DFT results

When FeSi (F-43m) is calculated with PBEsol, the near-Fermi-level density of states (DOS, window half-width ≈ 0.2 eV) is 1.554 states/eV per atom, the mean Fermi speed is 1.983 10⁵ m/s, the spin polarization around the Fermi energy is -67.90 %, the largest on-site spin moment is 1.074 μB and the total energy with respect to the P213 structure is 1394 meV atom⁻¹.
When FeRh4AgGa2 (P4/mmm) is calculated with r²SCAN, the magnetic moment per atom is 0.61 μ_B/atom.